Compound & System & Functional & Remark & Self-interstitial formation energy in Ru [eV] \\
\hline
Ru self-diffusion along the coincidence interface of Ru(0001) with Al-terminated α-Al2O3(0001) & 3:1 coincidence cell, rotation angle 30°, Al2O3 strained by -1.6% and -1.6% & DFT-r2SCAN & this method missed its lab check; an idealized interface; the cell's two interfaces act on each other across the thin layer & 4.09 \\